At the DFT-r2SCAN level, Pt2Ca4Sr (#11) shows an average Bader charge of Sr of 1.16 e, an average Bader charge of Ca of 1.09 e and an average Bader charge of Pt of -2.76 e.
At the DFT-r2SCAN level, Rh2FeV (#123) shows a ρλ product along the least favorable axis of 9.86 ×10⁻¹⁶ Ω m² and a transport spin polarisation of -35 %.